DFT results

PET-OMAD-S (machine-learned potential) run on monoclinic ordered Al0.25In0.75P0.5As0.25Sb0.25 in Cm, no. 8 finished: atomic volume = 26.8 Å³ per atom
PET-OMat-S (machine-learned potential) run on orthorhombic Cs2ZrPAs in Immm, no. 71 (remark: doubtful: it relaxed to a cell whose proportions differ from the given one's by over 8%) finished: atomic volume = 37.0 Å³ per atom
MACE-MPA-0 (machine-learned potential) run on rhombohedral CaCu2ZrSn2 in R3m, no. 160 finished: atomic volume = 21.8 Å³ per atom
DFT-PBEsol run on monoclinic HfTi2Nb3CN5 in Cm, no. 8 finished: atomic volume = 10.4 Å³ per atom